Zn3InAlSe6 (02-21) surface [R3] / r²SCAN+rVV10 / surface energy per unit area 0.7 J/m²
TbCoGa5 [P4/mmm] / isotropic Eliashberg theory in r²SCAN / Tc (isotropic Migdal–Eliashberg) 0.0 K
YAlTeO6 [P-31c] / hybrid DFT (HSE06) / theoretical min. direct gap 5.83 eV
BaCaMgP2 [Cmc2_1] / DFT (r2SCAN) / r2SCAN electron-phonon coupling constant λ at a doping of 0.1 holes per atom 0.22 / logarithmic average phonon frequency ω_log at 0.1 holes per atom in r2SCAN 16.9 meV / r2SCAN-based critical temperature for superconductivity in anisotropic theory under p-type doping of 0.1 holes per atom 0.0 K / SC transition temperature (r2SCAN, hole-doped, 0.1 h⁺/atom) 0.0 K
W2Mn3Si [P6_3/mmc] / r²SCAN+DMFT at 600 K with a fixed double counting, paramagnetic, with an assumed rate for phonons / ρ(T = 600 K) calculated within DMFT 74 μΩ·cm
Mn13Fe3 [Amm2] / DFT (r2SCAN) / calculated density 6.79 g/cc / energy relative to competing phases 45 meV per atom / atomization energy per atom 3.45 eV atom⁻¹ / Fermi-level density of states 0.65 per eV per atom
HfGe2 [Cmcm] / r²SCAN, with independent particles / k (film, λ = 365 nm) 3.05 / index of refraction of the film at 365 nm 3.12
CdZnGe2P4 [I-4], carriers: electrons / HSE06 with spin-orbit coupling where it matters, at 300 K / conduction-band DOS effective mass from HSE06 0.43 mₑ
Zr4Ga3Ge [Pmm2] / DFT (r2SCAN) / calculated density 7.03 g/cc / energy relative to competing phases -1 meV per atom / atomization energy per atom 5.18 eV atom⁻¹ / Fermi-level density of states 0.48 per eV per atom
Ti2WPd [Fm-3m] / DFT (r2SCAN) (remark: with spin-orbit coupling) / energy relative to competing phases 84 meV per atom
ScZr4N4 [I4/m] / phonons alone in r²SCAN, at 300 K / electron mean free path λ at 300 K (r2SCAN, with any SOC correction) 4.9 nm / phonon-limited electrical resistivity at 300 K 35.73 μΩ·cm
LiSiB [P6_3mc] / DFT (r2SCAN) / calculated density 2.45 g/cc / energy relative to competing phases 110 meV per atom / atomization energy per atom 4.25 eV atom⁻¹
Ag2ZnSnTe4 [I-4] / Boltzmann equation in r²SCAN / relative coherence contribution to the lattice thermal conductivity at 300 K (BTE, r2SCAN) 4.71 % / anisotropy factor κ_lat(max)/κ_lat(min) at T = 300 K from the BTE with the r2SCAN meta-GGA 1.02 / worst-direction phonon thermal conductivity kph at 300 K (Boltzmann transport, r2SCAN) 1.66 W/m·K / ⟨Γ/ω⟩ (phonon BTE, r2SCAN, 300 K) 3.85 % / average lattice thermal conductivity at 300 K from the Boltzmann transport equation with r2SCAN 1.69 W/m·K
NaLaMgWO6 (20-1) surface [C2/m] / DFT (r2SCAN) / surface energy per unit area 1.1 J/m²
Ba4SI3 [P2/c] / r²SCAN+rVV10 / magnetic moment 0.0 μB/atom
BiMg2FeO6 [R3] / r²SCAN+U / formation enthalpy -2.0 eV atom⁻¹
Ag2V2O7 [P-1] / r²SCANh / formation enthalpy -1.6 eV atom⁻¹
LaMnGaO5 [Pbam] / r²SCAN+U / G 79 GPa / Young's modulus E 206 GPa
AuGaTeSe [Cc] / r²SCAN's bands fitted to HSE06's (with spin-orbit coupling) / band-gap energy of the bands employed, from HSE06 with spin-orbit coupling (SOC) 1.85 eV
Li3HoSb2 [P-3m1] / r²SCAN, calibrated / isomer shift δ(¹²¹Sb) 1.78 mm/s
wurtzite-derived Mg2SbN3 [Cmc2_1] / hybrid DFT (HSE06) / BTE-calculated κ_latt in the direction of easiest heat flow at 300 K (DFT-HSE06) 48.24 W/m·K / bulk-normalised phonon thermal conductivity κph/κph,bulk at grain size d = 50 nm and T = 300 K (HSE06) 27.5 %
alpha-ThSi2-type LaSi2 / DFT-PBEsol / phonon contribution to the resistivity at T = 300 K along the best-conducting axis 19.27 μΩ·cm / resistivity anisotropy ρ_max/ρ_min 1.07 / electron-phonon resistivity at 77 K in the Ziman approximation 2.60 μΩ·cm / relative temperature coefficient of the electron-phonon resistivity, d(ln ρ)/dT, at 300 K 0.385 % per K / τ_Drude(300 K) 8.6 fs / DFT-PBEsol intraband plasma frequency 5.32 eV
MnVO4 [Pnma], temperature: 300 / r²SCAN+U / four-phonon contribution to the total scattering rate of heat-carrying phonons at 300 K (BTE, r2SCAN+U) 4.9 % / r2SCAN+U BTE phonon MFP at 50% thermal conductivity accumulation at 300 K 18.8 nm
CuZn2GaTe4 [I-42m] / DFT (r2SCAN) / lattice contribution to the thermal conductivity at 300 K, maximized over direction (Boltzmann equation, r2SCAN functional) 12.24 W/m·K